Relaxed structures from a DFT study of S substituting for Mo at the coincidence interface of tetragonal MoSi2(110) with Ru(0001)

They can include metastable forms and reference structures, such as a clean host or a free molecule. Learned potentials proposed many of the starting structures, and made any amorphous part.

A periodic cell (Mo41Ru76SSi84), relaxed in r2SCAN with the first 40 atoms held:
202
Lattice="11.2827 3.9183 0 2.2264 11.755 0 -0.1415 0.4858 22.0889" pbc="T T T"
Ru 4.517 6.763 18.339
Ru 7.718 11.385 18.328
Ru 2.118 11.882 18.348
Ru 8.414 4.146 18.404
Ru 5.794 4.339 18.433
Ru 3.049 4.601 18.406
Ru 10.044 6.391 18.44
Ru 10.327 11.201 18.42
Ru 9.198 13.716 18.431
Ru 4.152 2.087 18.53
Ru 1.459 2.294 18.458
Ru 1.868 7.049 18.457
Ru 11.603 8.72 18.48
Ru 8.821 8.961 18.473
Ru 7.291 6.722 18.571
Ru 6.128 9.218 18.63
Ru 3.401 9.275 18.559
Ru 4.854 11.588 18.589
Ru 11.992 13.379 18.613
Si 0.218 2.161 20.59
Si 4.746 4.825 20.564
Si 9.343 4.796 20.554
Si 2.537 6.048 20.6
Si 4.74 10 20.601
Si 9.266 10.03 20.606
Si 9.257 12.56 20.561
Mo 2.497 3.477 20.746
Mo 4.809 7.426 20.72
Si 2.464 8.647 20.668
Si 7.117 8.63 20.689
Mo 2.495 11.251 20.725
Mo 6.958 11.342 20.727
Mo 11.532 11.267 20.733
Si 4.717 12.712 20.682
Si 4.84 2.19 20.785
Mo 7.038 3.479 20.784
Si 7.064 5.976 20.786
Mo 9.29 7.379 20.767
Si 11.446 14.008 20.783
Si 11.501 8.676 20.881
Si 3.802 6.265 0.835
Si 6.027 10.175 0.839
Si 3.757 11.466 0.845
Si 8.267 11.476 0.841
Si 1.531 2.337 0.869
Si 6.073 2.349 0.897
Si 3.788 3.641 0.857
Si 8.314 3.638 0.864
Mo 10.572 4.941 0.889
Mo 1.541 4.953 0.882
Mo 6.042 4.953 0.889
Si 8.316 6.254 0.882
Si 10.529 7.545 0.916
Si 1.513 7.552 0.86
Si 6.041 7.562 0.862
Mo 3.784 8.858 0.867
Mo 8.286 8.879 0.873
Si 10.553 10.176 0.859
Mo 6.012 12.79 0.875
Mo 10.54 12.765 0.881
Si 12.815 14.088 0.873
Si 0.403 1.674 3.126
Mo 2.669 2.995 3.138
Mo 7.188 2.994 3.143
Si 4.932 4.31 3.137
Si 9.457 4.302 3.131
Si 2.656 5.602 3.134
Si 7.163 5.601 3.129
Mo 4.917 6.911 3.134
Mo 9.432 6.912 3.145
Si 2.67 8.223 3.116
Si 7.182 8.229 3.121
Si 11.707 8.227 3.136
Si 4.9 9.517 3.111
Si 9.415 9.521 3.127
Mo 2.649 10.827 3.133
Mo 7.162 10.831 3.135
Mo 11.683 10.829 3.139
Si 4.912 12.141 3.127
Si 9.427 12.14 3.132
Si 7.142 13.437 3.127
Si 11.661 13.43 3.12
Si 1.561 2.353 5.396
Si 6.078 2.36 5.399
Si 3.785 3.649 5.4
Si 8.308 3.646 5.393
Mo 10.58 4.945 5.397
Mo 1.534 4.963 5.39
Mo 6.05 4.972 5.402
Si 3.796 6.273 5.388
Si 8.324 6.264 5.397
Si 1.524 7.561 5.393
Si 6.031 7.569 5.382
Si 10.556 7.556 5.396
Mo 3.789 8.876 5.38
Mo 8.304 8.878 5.386
Si 6.049 10.189 5.407
Si 10.577 10.19 5.397
Si 3.776 11.481 5.381
Si 8.281 11.481 5.389
Mo 6.041 12.795 5.383
Mo 10.553 12.787 5.393
Si 12.82 14.101 5.383
Mo 2.677 3.013 7.635
Mo 7.198 3.012 7.636
Mo 9.448 6.91 7.638
Si 7.199 8.234 7.615
Si 11.695 8.212 7.648
Si 2.693 8.251 7.617
Si 9.419 9.521 7.632
Mo 2.671 10.856 7.646
Si 4.936 12.18 7.635
Si 11.681 13.429 7.64
Si 7.159 13.465 7.637
Si 0.431 1.71 7.673
Si 4.941 4.309 7.668
Si 9.455 4.316 7.673
Si 2.654 5.596 7.692
Si 7.185 5.61 7.672
Mo 4.903 6.929 7.672
Si 4.88 9.517 7.668
Mo 7.143 10.834 7.666
Mo 11.729 10.842 7.684
Si 9.425 12.15 7.658
Si 6.107 7.569 9.763
Mo 8.304 8.88 9.837
Si 10.469 10.234 9.828
Si 3.88 11.559 9.835
Mo 10.555 12.769 9.843
Si 8.388 14.038 9.825
Si 12.601 14.229 9.83
Mo 1.492 4.848 9.88
Mo 6.059 4.994 9.883
Mo 10.614 4.951 9.864
Si 10.454 7.619 9.916
Mo 6.067 12.895 9.861
Si 1.566 2.331 10.022
Si 3.842 3.694 9.96
Si 3.769 6.245 9.989
Si 8.317 6.245 10.014
Si 8.281 3.744 10.111
Si 6.206 10.289 10.075
Si 8.284 11.495 10.056
Si 1.397 7.295 10.2
S 3.3 9.172 10.577
Ru 5.555 2.828 11.999
Ru 11.419 7.009 11.97
Ru 4.826 10.042 12.01
Ru 2.862 3.036 12.052
Ru 5.967 7.477 12.136
Ru 3.203 7.566 12.071
Ru 10.238 9.517 12.081
Ru 3.575 12.469 12.055
Ru 7.211 5.039 12.228
Ru 4.412 5.232 12.173
Ru 8.718 7.28 12.162
Ru 7.514 9.835 12.201
Ru 1.998 10.264 12.167
Ru 9.122 12.09 12.234
Ru 6.373 12.19 12.249
Ru 10.569 14.276 12.201
Ru 9.839 4.837 12.294
Ru 1.7 5.485 12.295
Ru 11.711 11.891 12.251
Ru 4.192 2.081 14.243
Ru 4.546 6.843 14.234
Ru 6.06 9.103 14.23
Ru 4.882 11.565 14.233
Ru 1.476 2.303 14.252
Ru 5.765 4.346 14.279
Ru 2.997 4.539 14.277
Ru 10.04 6.456 14.258
Ru 7.29 6.657 14.261
Ru 1.828 7.077 14.32
Ru 11.548 8.67 14.255
Ru 8.826 8.892 14.288
Ru 3.363 9.317 14.287
Ru 10.362 11.103 14.258
Ru 7.636 11.368 14.33
Ru 2.17 11.8 14.268
Ru 11.934 13.454 14.284
Ru 9.126 13.696 14.261
Ru 8.447 4.14 14.354
Ru 2.893 2.986 16.345
Ru 9.893 4.869 16.299
Ru 4.444 5.237 16.276
Ru 9.095 12.095 16.284
Ru 5.59 2.777 16.373
Ru 7.161 5.118 16.388
Ru 1.702 5.479 16.374
Ru 11.464 7.116 16.375
Ru 8.717 7.33 16.36
Ru 5.977 7.552 16.391
Ru 3.264 7.762 16.352
Ru 10.25 9.571 16.388
Ru 7.488 9.769 16.361
Ru 4.788 10.008 16.353
Ru 2.068 10.213 16.388
Ru 11.777 11.862 16.356
Ru 6.303 12.267 16.38
Ru 3.61 12.472 16.355
Ru 10.634 14.293 16.383

A periodic cell (Mo41Ru76SSi84), relaxed in r2SCAN with the first 40 atoms held:
202
Lattice="11.2827 3.9183 0 2.2264 11.755 0 -0.1415 0.4858 22.0889" pbc="T T T"
Ru 4.517 6.763 18.339
Ru 7.718 11.385 18.328
Ru 2.118 11.882 18.348
Ru 8.414 4.146 18.404
Ru 5.794 4.339 18.433
Ru 3.049 4.601 18.406
Ru 10.044 6.391 18.44
Ru 10.327 11.201 18.42
Ru 9.198 13.716 18.431
Ru 4.152 2.087 18.53
Ru 1.459 2.294 18.458
Ru 1.868 7.049 18.457
Ru 11.603 8.72 18.48
Ru 8.821 8.961 18.473
Ru 7.291 6.722 18.571
Ru 6.128 9.218 18.63
Ru 3.401 9.275 18.559
Ru 4.854 11.588 18.589
Ru 11.992 13.379 18.613
Si 0.218 2.161 20.59
Si 4.746 4.825 20.564
Si 9.343 4.796 20.554
Si 2.537 6.048 20.6
Si 4.74 10 20.601
Si 9.266 10.03 20.606
Si 9.257 12.56 20.561
Mo 2.497 3.477 20.746
Mo 4.809 7.426 20.72
Si 2.464 8.647 20.668
Si 7.117 8.63 20.689
Mo 2.495 11.251 20.725
Mo 6.958 11.342 20.727
Mo 11.532 11.267 20.733
Si 4.717 12.712 20.682
Si 4.84 2.19 20.785
Mo 7.038 3.479 20.784
Si 7.064 5.976 20.786
Mo 9.29 7.379 20.767
Si 11.446 14.008 20.783
Si 11.501 8.676 20.881
Si 3.8 6.259 0.836
Si 6.024 10.17 0.842
Si 3.755 11.461 0.847
Si 8.265 11.471 0.841
Si 1.529 2.33 0.87
Si 6.07 2.342 0.898
Si 3.785 3.635 0.859
Si 8.312 3.632 0.865
Mo 1.539 4.947 0.884
Mo 6.039 4.948 0.889
Mo 10.57 4.934 0.889
Si 8.314 6.249 0.882
Si 1.511 7.546 0.864
Si 10.527 7.54 0.917
Si 6.038 7.557 0.861
Mo 3.78 8.853 0.869
Mo 8.283 8.873 0.87
Si 10.551 10.171 0.858
Mo 6.009 12.785 0.875
Mo 10.538 12.76 0.88
Si 12.813 14.082 0.875
Si 0.397 1.668 3.13
Mo 2.665 2.982 3.142
Mo 7.184 2.982 3.141
Si 4.928 4.296 3.138
Si 9.452 4.295 3.132
Si 2.651 5.591 3.139
Si 7.16 5.588 3.125
Mo 4.913 6.902 3.137
Mo 9.428 6.902 3.142
Si 2.665 8.213 3.123
Si 7.178 8.22 3.119
Si 11.703 8.216 3.138
Si 4.892 9.507 3.119
Si 9.411 9.512 3.122
Mo 2.644 10.818 3.139
Mo 7.156 10.824 3.132
Mo 11.676 10.817 3.14
Si 4.907 12.13 3.133
Si 9.422 12.128 3.129
Si 7.137 13.423 3.134
Si 11.657 13.419 3.124
Si 1.552 2.338 5.406
Si 6.072 2.34 5.399
Si 3.78 3.63 5.403
Si 8.301 3.633 5.391
Mo 1.531 4.948 5.395
Mo 6.047 4.948 5.391
Mo 10.564 4.95 5.402
Si 3.795 6.256 5.389
Si 8.31 6.254 5.391
Si 1.512 7.545 5.393
Si 6.026 7.548 5.386
Si 10.55 7.551 5.4
Mo 3.782 8.857 5.394
Mo 8.3 8.863 5.373
Si 6.047 10.171 5.392
Si 10.561 10.169 5.417
Si 3.761 11.467 5.394
Si 8.282 11.463 5.392
Mo 6.032 12.769 5.404
Mo 10.545 12.776 5.388
Si 12.816 14.093 5.39
Mo 2.663 2.998 7.648
Mo 7.185 3 7.635
Si 7.21 8.23 7.565
Mo 2.659 10.807 7.644
Si 11.654 13.416 7.62
Si 7.139 13.453 7.649
Si 0.425 1.675 7.686
Si 4.932 4.297 7.656
Si 9.461 4.277 7.673
Si 2.649 5.586 7.68
Si 7.182 5.597 7.674
Mo 4.924 6.913 7.66
Mo 9.445 6.887 7.659
Si 2.657 8.209 7.666
Si 11.69 8.201 7.663
Si 4.924 9.518 7.671
Si 9.376 9.494 7.681
Mo 7.163 10.831 7.673
Mo 11.663 10.799 7.671
Si 4.903 12.148 7.679
Si 9.413 12.131 7.667
Si 5.939 7.459 9.843
Mo 10.54 12.79 9.823
Si 8.35 14.009 9.83
Si 12.743 14.063 9.819
Mo 1.51 4.9 9.879
Mo 10.628 4.883 9.873
Mo 6.056 4.951 9.871
Si 10.436 7.651 9.904
Mo 3.806 8.864 9.866
Si 3.769 11.393 9.949
Mo 6.01 12.88 9.879
Si 1.533 2.343 10.015
Si 3.822 3.701 9.953
Si 8.373 6.009 10
Si 3.722 6.253 10.034
Si 5.985 10.344 10.036
Si 10.661 10.333 9.966
Si 8.2 11.518 10.025
Si 8.328 3.613 10.06
Si 1.586 7.532 10.065
S 7.91 8.504 10.32
Ru 5.552 2.861 11.999
Ru 11.417 7.04 11.963
Ru 7.462 9.868 12.028
Ru 3.617 12.493 12.049
Ru 2.857 3.057 12.051
Ru 8.683 7.253 12.063
Ru 10.274 9.526 12.119
Ru 2.108 10.232 12.09
Ru 7.196 5.023 12.225
Ru 4.408 5.275 12.17
Ru 5.936 7.533 12.238
Ru 3.222 7.725 12.221
Ru 4.775 10.012 12.205
Ru 11.746 11.889 12.161
Ru 9.123 12.092 12.199
Ru 10.567 14.279 12.203
Ru 9.826 4.857 12.276
Ru 1.744 5.546 12.284
Ru 6.342 12.205 12.265
Ru 4.191 2.1 14.245
Ru 10.035 6.467 14.249
Ru 11.562 8.687 14.235
Ru 10.372 11.127 14.237
Ru 2.168 11.805 14.24
Ru 9.128 13.692 14.245
Ru 1.474 2.316 14.252
Ru 8.449 4.142 14.343
Ru 5.766 4.358 14.287
Ru 2.995 4.549 14.268
Ru 7.301 6.661 14.269
Ru 4.543 6.84 14.262
Ru 1.813 7.086 14.342
Ru 8.825 8.906 14.281
Ru 6.098 9.139 14.265
Ru 3.355 9.329 14.283
Ru 7.647 11.364 14.312
Ru 4.884 11.601 14.281
Ru 11.946 13.451 14.252
Ru 2.891 2.99 16.346
Ru 9.894 4.871 16.294
Ru 4.447 5.234 16.284
Ru 11.773 11.874 16.346
Ru 9.095 12.097 16.279
Ru 3.595 12.486 16.347
Ru 5.593 2.778 16.373
Ru 7.168 5.12 16.39
Ru 1.707 5.48 16.378
Ru 11.462 7.129 16.375
Ru 8.723 7.337 16.351
Ru 5.98 7.554 16.388
Ru 3.263 7.772 16.359
Ru 10.254 9.583 16.382
Ru 7.507 9.783 16.358
Ru 4.782 10.012 16.375
Ru 2.063 10.227 16.38
Ru 6.315 12.275 16.379
Ru 10.637 14.296 16.371

A periodic cell (Mo41Ru76SSi84), relaxed in r2SCAN with the first 40 atoms held:
202
Lattice="11.2827 3.9183 0 2.2264 11.755 0 -0.1415 0.4858 22.0889" pbc="T T T"
Ru 4.517 6.763 18.339
Ru 7.718 11.385 18.328
Ru 2.118 11.882 18.348
Ru 8.414 4.146 18.404
Ru 5.794 4.339 18.433
Ru 3.049 4.601 18.406
Ru 10.044 6.391 18.44
Ru 10.327 11.201 18.42
Ru 9.198 13.716 18.431
Ru 4.152 2.087 18.53
Ru 1.459 2.294 18.458
Ru 1.868 7.049 18.457
Ru 11.603 8.72 18.48
Ru 8.821 8.961 18.473
Ru 7.291 6.722 18.571
Ru 6.128 9.218 18.63
Ru 3.401 9.275 18.559
Ru 4.854 11.588 18.589
Ru 11.992 13.379 18.613
Si 0.218 2.161 20.59
Si 4.746 4.825 20.564
Si 9.343 4.796 20.554
Si 2.537 6.048 20.6
Si 4.74 10 20.601
Si 9.266 10.03 20.606
Si 9.257 12.56 20.561
Mo 2.497 3.477 20.746
Mo 4.809 7.426 20.72
Si 2.464 8.647 20.668
Si 7.117 8.63 20.689
Mo 2.495 11.251 20.725
Mo 6.958 11.342 20.727
Mo 11.532 11.267 20.733
Si 4.717 12.712 20.682
Si 4.84 2.19 20.785
Mo 7.038 3.479 20.784
Si 7.064 5.976 20.786
Mo 9.29 7.379 20.767
Si 11.446 14.008 20.783
Si 11.501 8.676 20.881
Si 3.821 6.237 0.835
Si 6.046 10.146 0.842
Si 3.775 11.436 0.843
Si 8.286 11.447 0.839
Si 1.549 2.308 0.869
Si 6.093 2.319 0.897
Si 3.805 3.613 0.857
Si 8.332 3.609 0.864
Mo 1.559 4.925 0.884
Mo 6.06 4.925 0.892
Mo 10.589 4.91 0.893
Si 8.335 6.225 0.883
Si 1.533 7.523 0.861
Si 6.059 7.532 0.862
Si 10.546 7.515 0.917
Mo 3.802 8.831 0.87
Mo 8.303 8.85 0.873
Si 10.571 10.147 0.859
Mo 10.559 12.736 0.883
Mo 6.03 12.761 0.874
Si 12.832 14.057 0.873
Si 0.435 1.621 3.127
Mo 2.705 2.938 3.138
Mo 7.223 2.937 3.144
Si 9.491 4.248 3.136
Si 4.968 4.252 3.136
Si 2.692 5.544 3.136
Si 7.198 5.543 3.131
Mo 4.952 6.857 3.14
Mo 9.466 6.859 3.149
Si 2.706 8.169 3.119
Si 7.216 8.175 3.123
Si 11.743 8.169 3.138
Si 4.935 9.46 3.118
Si 9.448 9.467 3.127
Mo 2.685 10.771 3.138
Mo 7.197 10.777 3.135
Mo 11.718 10.772 3.14
Si 4.947 12.088 3.119
Si 9.462 12.082 3.132
Si 7.175 13.379 3.122
Si 11.697 13.374 3.127
Si 1.606 2.268 5.4
Si 6.136 2.281 5.385
Si 3.843 3.57 5.406
Si 8.359 3.563 5.41
Mo 1.599 4.864 5.397
Mo 6.111 4.874 5.399
Mo 10.628 4.868 5.4
Si 3.855 6.188 5.389
Si 8.372 6.184 5.395
Si 1.576 7.48 5.383
Si 6.084 7.48 5.386
Si 10.603 7.476 5.403
Mo 3.84 8.802 5.4
Mo 8.352 8.8 5.393
Si 6.106 10.11 5.397
Si 10.627 10.108 5.394
Si 3.812 11.392 5.368
Si 8.33 11.402 5.409
Mo 6.082 12.718 5.386
Mo 10.597 12.722 5.394
Si 12.877 14.027 5.403
Mo 4.982 6.814 7.639
Mo 9.517 6.795 7.64
Si 7.27 8.131 7.615
Si 11.772 8.123 7.649
Si 9.502 9.422 7.633
Mo 11.763 10.734 7.606
Si 4.944 12.093 7.568
Si 11.729 13.329 7.622
Si 7.227 13.402 7.554
Si 0.496 1.603 7.704
Mo 2.748 2.905 7.671
Mo 7.23 2.892 7.704
Si 4.994 4.218 7.702
Si 9.54 4.208 7.678
Si 2.72 5.508 7.679
Si 7.251 5.503 7.666
Si 2.73 8.118 7.666
Si 4.994 9.407 7.671
Mo 2.763 10.75 7.689
Mo 7.235 10.766 7.675
Si 9.484 12.042 7.683
S 6.098 11.934 9.665
Si 6.203 7.362 9.754
Mo 8.4 8.737 9.813
Si 10.734 10.072 9.837
Mo 10.678 12.619 9.823
Si 12.821 13.904 9.816
Mo 1.597 4.818 9.878
Mo 10.704 4.828 9.892
Mo 6.141 4.883 9.874
Si 10.577 7.508 9.859
Mo 3.875 8.704 9.873
Si 3.93 3.533 10.007
Si 8.468 3.673 10.024
Si 3.835 6.169 9.957
Si 1.615 2.305 10.088
Si 8.407 6.133 10.088
Si 1.639 7.4 10.141
Si 8.578 11.14 10.078
Si 8.724 14.015 10.125
Si 6.135 9.756 10.225
Si 3.709 11.166 10.152
Ru 5.465 2.915 12.017
Ru 11.384 7.08 12.004
Ru 1.355 0.776 12.087
Ru 2.822 3.077 12.084
Ru 4.357 5.319 12.139
Ru 5.876 7.593 12.134
Ru 10.183 9.593 12.121
Ru 2.069 10.273 12.101
Ru 9.056 12.155 12.149
Ru 10.553 14.326 12.131
Ru 7.19 5.103 12.232
Ru 8.678 7.333 12.195
Ru 3.187 7.752 12.243
Ru 7.506 9.868 12.203
Ru 4.754 10.053 12.198
Ru 11.731 11.916 12.218
Ru 6.287 12.31 12.186
Ru 9.789 4.909 12.273
Ru 1.669 5.587 12.272
Ru 4.166 2.137 14.234
Ru 11.524 8.716 14.235
Ru 10.333 11.179 14.233
Ru 1.448 2.337 14.264
Ru 8.425 4.163 14.331
Ru 5.751 4.392 14.278
Ru 2.961 4.594 14.258
Ru 10.016 6.488 14.266
Ru 7.249 6.701 14.267
Ru 4.536 6.863 14.252
Ru 8.804 8.926 14.306
Ru 6.064 9.146 14.267
Ru 3.332 9.355 14.283
Ru 7.591 11.437 14.267
Ru 4.882 11.634 14.255
Ru 2.138 11.825 14.253
Ru 11.911 13.485 14.259
Ru 9.112 13.729 14.251
Ru 1.781 7.102 14.352
Ru 2.882 3.009 16.341
Ru 9.877 4.886 16.296
Ru 4.431 5.252 16.275
Ru 11.753 11.893 16.35
Ru 9.066 12.114 16.27
Ru 3.589 12.491 16.349
Ru 5.581 2.796 16.369
Ru 7.154 5.137 16.393
Ru 1.689 5.493 16.378
Ru 11.448 7.141 16.379
Ru 8.708 7.348 16.363
Ru 5.963 7.569 16.393
Ru 3.251 7.782 16.358
Ru 10.244 9.603 16.379
Ru 7.488 9.808 16.358
Ru 4.771 10.032 16.369
Ru 2.044 10.237 16.383
Ru 6.3 12.297 16.384
Ru 10.619 14.314 16.373

A slab (Mo41Ru76SSi84), relaxed in r2SCAN with the first 40 atoms held:
202
Lattice="11.2827 3.9183 0 2.2264 11.755 0 0 0 32.8" pbc="T T F"
Ru 11.174 4.045 12.641
Ru 4.517 6.763 12.632
Ru 7.718 11.385 12.621
Ru 8.414 4.146 12.697
Ru 5.794 4.339 12.726
Ru 3.049 4.601 12.699
Ru 10.044 6.391 12.733
Ru 10.327 11.201 12.713
Ru 9.198 13.716 12.724
Ru 4.152 2.087 12.823
Ru 1.459 2.294 12.751
Ru 1.868 7.049 12.75
Ru 11.603 8.72 12.773
Ru 8.821 8.961 12.766
Ru 7.291 6.722 12.864
Ru 6.128 9.218 12.923
Ru 3.401 9.275 12.852
Ru 4.854 11.588 12.882
Ru 11.992 13.379 12.906
Si 9.343 4.796 14.847
Si 4.746 4.825 14.857
Si 2.537 6.048 14.893
Si 11.501 6.079 14.883
Si 4.74 10 14.894
Si 9.266 10.03 14.899
Si 9.257 12.56 14.854
Si 2.491 0.957 14.975
Mo 2.497 3.477 15.039
Mo 4.809 7.426 15.013
Si 2.464 8.647 14.961
Si 7.117 8.63 14.982
Mo 2.495 11.251 15.018
Mo 6.958 11.342 15.02
Mo 11.532 11.267 15.026
Si 4.84 2.19 15.078
Mo 7.038 3.479 15.077
Si 7.064 5.976 15.079
Mo 9.29 7.379 15.06
Si 11.446 14.008 15.076
Si 11.501 8.676 15.174
S 1.828 7.055 4.912
Ru 1.701 5.345 6.434
Ru 11.692 11.95 6.434
Ru 1.382 0.72 6.516
Ru 5.62 2.791 6.509
Ru 2.913 3.012 6.5
Ru 9.893 4.849 6.52
Ru 7.182 5.093 6.512
Ru 4.491 5.225 6.521
Ru 11.454 7.128 6.502
Ru 8.733 7.325 6.51
Ru 5.983 7.538 6.508
Ru 3.364 7.803 6.451
Ru 10.209 9.579 6.51
Ru 7.521 9.822 6.512
Ru 4.781 10.007 6.495
Ru 2.062 10.281 6.515
Ru 9.083 12.07 6.515
Ru 6.331 12.279 6.512
Ru 10.616 14.331 6.503
Ru 4.211 2.1 8.541
Ru 1.479 2.311 8.543
Ru 11.229 3.964 8.54
Ru 8.47 4.165 8.55
Ru 5.777 4.361 8.546
Ru 3.001 4.573 8.523
Ru 10.029 6.452 8.534
Ru 7.297 6.66 8.549
Ru 4.57 6.858 8.529
Ru 11.568 8.706 8.52
Ru 8.827 8.912 8.54
Ru 6.091 9.123 8.543
Ru 3.37 9.336 8.529
Ru 10.397 11.17 8.519
Ru 7.624 11.383 8.54
Ru 4.91 11.585 8.54
Ru 11.925 13.448 8.54
Ru 9.181 13.671 8.543
Ru 1.826 7.057 8.556
Ru 1.382 0.719 10.649
Ru 2.902 3.001 10.627
Ru 9.895 4.869 10.583
Ru 4.449 5.24 10.578
Ru 8.718 7.343 10.649
Ru 3.255 7.768 10.636
Ru 11.799 11.871 10.633
Ru 9.092 12.087 10.568
Ru 5.614 2.78 10.666
Ru 7.179 5.115 10.67
Ru 1.713 5.492 10.663
Ru 11.46 7.132 10.668
Ru 5.984 7.554 10.665
Ru 10.258 9.594 10.685
Ru 7.503 9.786 10.653
Ru 4.785 10.013 10.654
Ru 2.065 10.214 10.688
Ru 6.318 12.281 10.668
Ru 10.645 14.309 10.66
Si 3.642 4.119 17.243
Si 8.168 4.116 17.248
Si 3.656 6.743 17.219
Si 5.895 8.04 17.248
Si 5.881 10.653 17.225
Si 10.405 10.653 17.244
Si 3.612 11.944 17.229
Si 12.65 11.949 17.247
Si 8.121 11.955 17.225
Mo 3.64 1.511 17.257
Si 1.384 2.814 17.252
Si 5.927 2.826 17.28
Mo 1.395 5.431 17.265
Mo 5.895 5.432 17.272
Mo 10.425 5.418 17.274
Si 8.17 6.734 17.267
Si 10.382 8.024 17.3
Mo 3.637 9.337 17.253
Mo 8.139 9.357 17.257
Mo 10.393 13.244 17.262
Si 12.668 14.566 17.258
Si 4.764 2.154 19.517
Mo 2.521 3.463 19.517
Mo 7.038 3.464 19.526
Si 4.783 4.78 19.521
Si 9.303 4.776 19.514
Si 2.506 6.073 19.528
Si 7.016 6.071 19.516
Si 11.534 6.068 19.51
Mo 4.766 7.383 19.526
Mo 9.282 7.386 19.532
Si 2.519 8.693 19.504
Si 7.029 8.701 19.512
Si 11.557 8.7 19.525
Si 4.749 9.988 19.504
Si 9.262 9.992 19.518
Mo 2.498 11.298 19.522
Mo 7.011 11.304 19.519
Mo 11.53 11.302 19.518
Si 4.759 12.613 19.516
Si 9.278 12.609 19.518
Si 11.513 13.9 19.51
Mo 3.648 1.513 21.782
Si 1.394 2.824 21.774
Si 5.919 2.814 21.779
Si 3.636 4.12 21.777
Si 8.159 4.11 21.782
Mo 1.385 5.424 21.772
Mo 5.904 5.427 21.785
Mo 10.415 5.428 21.778
Si 3.644 6.731 21.8
Si 8.164 6.737 21.79
Si 5.884 8.028 21.782
Si 10.408 8.037 21.803
Mo 3.637 9.338 21.777
Mo 8.147 9.337 21.783
Si 10.415 10.645 21.776
Si 5.893 10.655 21.776
Si 8.13 11.949 21.776
Si 12.658 11.942 21.772
Si 3.616 11.95 21.775
Mo 10.401 13.251 21.781
Si 12.662 14.567 21.773
Mo 2.515 3.47 24.02
Mo 7.042 3.463 24.019
Si 11.531 6.06 24.045
Si 2.521 8.704 24.042
Si 9.249 9.99 24.049
Mo 2.498 11.3 24.012
Mo 7.009 11.301 24.017
Mo 11.537 11.294 24.018
Si 4.768 2.147 24.063
Si 4.802 4.774 24.05
Si 9.312 4.774 24.061
Si 2.475 6.053 24.105
Si 7.023 6.063 24.076
Mo 4.754 7.371 24.058
Mo 9.299 7.393 24.058
Si 7.028 8.701 24.074
Si 11.578 8.712 24.106
Si 4.74 9.989 24.058
Si 4.771 12.616 24.06
Si 9.284 12.616 24.062
Si 11.508 13.903 24.059
Mo 3.635 1.541 26.213
Si 1.4 2.778 26.244
Si 3.667 4.099 26.247
Mo 5.929 5.4 26.218
Mo 10.421 5.406 26.212
Mo 3.632 9.358 26.21
Mo 8.123 9.363 26.217
Si 10.386 10.662 26.245
Si 12.654 11.984 26.242
Mo 10.418 13.22 26.212
Si 5.948 2.824 26.305
Si 8.143 4.082 26.283
Si 3.684 6.739 26.333
Si 8.211 6.763 26.341
Si 5.841 8 26.34
Si 10.368 8.026 26.333
Si 5.909 10.681 26.281
Si 3.593 11.944 26.291
Si 8.105 11.938 26.303
Si 12.687 14.574 26.291
